crystal & symmetry & method & result \\
\hline
HfTi2AlC & P4/mmm & r²SCAN & ε″ (interband, 3 eV) 18; ε″ (interband, 5 eV) 6.9 \\
TaNbMo6 & P4/mmm & r²SCAN & ε″ (interband, 3 eV) 21; ε″ (interband, 5 eV) 21 \\
CaAuGa & P-6m2 & r²SCAN & ε″ (interband, 3 eV) 4.2; ε″ (interband, 5 eV) 7.0 \\
Cu$_{2}$CoTe$_{3}$ & C2/m & r²SCAN & ε″ (interband, 0.5 eV) 41; ε″ (interband, 0.75 eV) 28; ε″ (interband, 1 eV) 20; ε″ (interband, 1.25 eV) 21; ε″ (interband, 1.5 eV) 15; ε″ (interband, 2 eV) 14 \\